DFT results

With r2SCAN+rVV10//rev-vdW-DF2, we obtain for the reaction SiIN(C(CH3)(NCH3))(CH3)* → SiN(C(CH3)(NCH3))(CH3)* + I* on Co/Si-terminated CoSi2(110) (remark: the same calculation in rev-vdW-DF2 missed its lab check; the barrier may be too low, as DFT didn't follow the whole path) an E_a from the adsorbed reactant of 0.31 eV.